Computed values

OH-terminated m-HfO$_2$($\bar{1}$11) (terminal OH: 2.3 nm⁻², bridging OH: 2.3 nm⁻²), B atom (bonded to 3 C, and to O of the surface) of intact adsorbed BMe3, coverage 0.76 per nm²; r2SCAN+rVV10; shortest B–C bond length: 1.61 angstrom; longest B-C bond distance: 1.62 angstrom; length of the B-O bond to the substrate: 1.64 angstrom; height above the topmost non-hydrogen atom of the adsorbate-free surface: 1.4 angstrom